{"formula": "orthorhombic NiPd2Te2", "sg": "Ibam", "xc": "BEEF-vdW", "average DOS within approximately ±0.2 eV of the Fermi level [states/eV per atom]": 0.588}
{"formula": "MgSc4AgZn2", "sg": "R-3m", "xc": "HSEsol", "average DOS within approximately ±0.2 eV of the Fermi level [states/eV per atom]": 0.552}
{"formula": "orthorhombic Mg5Rh6V", "sg": "Cmmm", "case": "(010) surface, 12.9 Å thick", "xc": "r2SCAN", "average DOS within approximately ±0.2 eV of the Fermi level [states/eV per atom]": 0.428}
{"formula": "tetragonal Bi2CTi6", "sg": "I4/mmm", "xc": "SOGGA", "remark": "doubtful: the average over energy may be far from the value at the Fermi level itself, and can even change the other way", "average DOS within approximately ±0.2 eV of the Fermi level [states/eV per atom]": 1.012}
{"formula": "tetragonal AgAl2V", "sg": "P4/mmm", "case": "(110) surface, 9.7 Å thick", "xc": "r2SCAN", "average DOS within approximately ±0.2 eV of the Fermi level [states/eV per atom]": 0.356}
{"formula": "tetragonal Pt2Rh5", "sg": "I4/mmm", "case": "(100) surface, 6.7 Å thick", "xc": "PBEsol", "average DOS within approximately ±0.2 eV of the Fermi level [states/eV per atom]": 1.744}
{"formula": "rhombohedral F6NbZn", "sg": "R-3", "xc": "LDA", "average DOS within approximately ±0.2 eV of the Fermi level [states/eV per atom]": 1.551}
{"formula": "Rh3Sn4", "case": "(100)-oriented film, ca. 12 Å thick", "xc": "r2SCAN", "remark": "doubtful", "average DOS within approximately ±0.2 eV of the Fermi level [states/eV per atom]": 0.445}
{"formula": "rhombohedral CNTaTi", "sg": "R3m", "xc": "HSE06", "average DOS within approximately ±0.2 eV of the Fermi level [states/eV per atom]": 0.274, "mean carrier speed at the Fermi energy [10⁵ m/s]": 7.931}
{"formula": "tetragonal Co2NiTa", "sg": "I-4m2", "case": "(100) surface, 9.0 Å thick", "xc": "vdW-DF-cx", "average DOS within approximately ±0.2 eV of the Fermi level [states/eV per atom]": 1.252, "electron spin polarization in an energy window around EF [%]": -36.38, "maximum local spin moment [μB]": 1.403}
{"formula": "FeRh5Ga4", "sg": "P4/mmm", "xc": "PBEsol", "average DOS within approximately ±0.2 eV of the Fermi level [states/eV per atom]": 0.471, "electron spin polarization in an energy window around EF [%]": -47.07, "maximum local spin moment [μB]": 3.152}
{"formula": "Au3Cu2", "sg": "C2/m", "case": "(001) surface, 4.5 Å film", "xc": "optB88-vdW", "remark": "doubtful: the k-mesh, or the interpolation on it, may be too coarse", "average DOS within approximately ±0.2 eV of the Fermi level [states/eV per atom]": 0.275}
{"formula": "V", "case": "(0001)-oriented film, thickness ≈ 11 Å, Ti substituted for the outermost V", "xc": "PBEsol", "average DOS within approximately ±0.2 eV of the Fermi level [states/eV per atom]": 1.646}
{"formula": "Ca2RuRhO6", "sg": "C2/m", "xc": "WC", "average DOS within approximately ±0.2 eV of the Fermi level [states/eV per atom]": 0.695, "maximum local spin moment [μB]": 0.000}
{"formula": "LaRhGe", "sg": "P63/mmc", "xc": "r2SCAN", "average DOS within approximately ±0.2 eV of the Fermi level [states/eV per atom]": 0.882}
{"formula": "La6Ag5Al", "case": "(010) film, about 8 Å thick ({110} on the underlying cubic axes), with Zn for the outermost Ag", "xc": "LDA", "remark": "doubtful", "average DOS within approximately ±0.2 eV of the Fermi level [states/eV per atom]": 1.069}